Computed values

Formula  Symmetry  System  Method  Remark  Result
Si (Fd-3m) with Cd on 3.12% of the Si sites (1.5×10²¹ cm⁻³)  -  periodic array of neutral dopants, at the undoped r2SCAN lattice, no spin-orbit coupling  HSE06 on r2SCAN geometries  not checked against measurements; its carriers are neither clearly free nor bound; the valence band edge is ill-defined  calculated mean position of the lowest impurity band in the minority spin channel within the gap above E_VBM 0.14 eV; calculated bottom of the lowest minority-spin dopant-induced band in the gap, with respect to the VBM -0.17 eV; calculated top of the lowest minority-spin impurity-derived gap band above E_v 0.92 eV; fractional occupancy of the lowest in-gap impurity band in the minority spin channel 75 %; percentage of the lowest minority-spin impurity band in the gap residing on Cd 20 %; contribution of the neighbors of Cd to the lowest minority-spin impurity band in the gap 36 %
orthorhombic TiSi2  Cmcm  Cl_i, most stable site, Cl next to 4 Si and 3 Ti, host Si displaced off the lattice sites, Cl taken from Cl2 gas  PBEsol on rescaled r2SCAN geometries  not checked against measurements  solution energy E_sol excluding zero-point energy 5.60 eV; impurity solution energy after r2SCAN zero-point correction 5.66 eV
CNH adsorbed on Al/Ru-terminated RuAl(110)  -  -  rev-vdW-DF2  this method missed its lab check  energy of formation from CH4(g), NH3(g) and H2(g) 1.28 eV
tetragonal TaAl3  I4/mmm  D022 structure, under a constant hydrostatic pressure of 4 GPa, in tension along [001], other stresses relaxed, stress and strain counted from the hydrostatic state  DFT (r2SCAN)  past the first instability in r2SCAN  lowest normal-mode frequency of a small supercell at tensile strain ε = 17.5% (centre-of-mass translations omitted, negative for an unstable mode) -1.04 THz; lowest normal-mode frequency of a small supercell at tensile strain ε = 20% (centre-of-mass translations omitted, negative for an unstable mode) -1.91 THz; lowest normal-mode frequency of a small supercell at tensile strain ε = 22.5% (centre-of-mass translations omitted, negative for an unstable mode) -2.59 THz
rutile TiO2  -  Ga_Ti-Al_Ti pair, charge -1, spin 1/2, about C1 symmetry, nucleus: O with 2 Ti at 1.89 to 1.99 Å and 1 Al at 1.94 Å, 2.69 Å from the atom with the most spin, mean of 2 alike  PBEsol on HSE06 geometries  this charge is never the stable one  ¹⁷O hyperfine coupling (A_xx + A_yy + A_zz)/3 -3.32 MHz; ¹⁷O anisotropic hfi parameter (A∥ − a)/2 -6.08 MHz; net unpaired spin inside the atomic Voronoi polyhedron 0.038 electrons
monoclinic ZrO2  P21/c  N on O's site next to N on O's site, in its lowest form at each charge  DD-r2SCAN  not checked against measurements  trace of the relaxation volume tensor for q = +3, E_F at the VBM 3.0 Å3; trace of the relaxation volume tensor for q = +3, E_F at the CBM 4.0 Å3
Si in place of Al paired with C in place of N at the 180° domain wall on (11-20) in wurtzite AlN  -  the armchair inversion boundary, charge 0, defect at (0.333, 0.667, 0) and (0.333, 0.667, -0.5) of the non-polar parent's cell, one defect per 107 Å² of wall  r2SCAN on r2SCAN+rVV10 geometries  not checked against measurements  binding energy of the defect to the domain wall, positive for attraction 0.041 eV; absolute difference in defect energy between the two domains 0.757 eV
cubic Ga7AlAs8  F-43m  Gd_Al, an ordered alloy  hybrid DFT (HSE06)  -  nearest-neighbor Gd-As distance (charge state 0) 2.69 Å; Gd off-site displacement, q = 0 0.34 Å